Simulation summary

GeSi4C5 [R3m], on the lattice of SnSi4C5
functional: PBE
calculated bandgap energy: 1.59 eV

Hf3Si3N8 [C2], on the lattice of Si3Ge3N8
functional: revPBE
calculated direct gap E<sub>g</sub>,dir: 1.630 eV

lanthanum copper silicide (LaCu<sub>2</sub>Si) [R-3m]
functional: SCAN
density of electronic states g(E) within roughly 0.2 eV on either side of the Fermi level: 0.547 states/eV per atom
Fermi-surface average of v<sub>F</sub>: 4.994 10⁵ m/s

Ca<sub>4</sub>PSbO [I4mm], +1.6% equibiaxial strain in (001)
functional: PBEsol
volume: 23.7 Å³/atom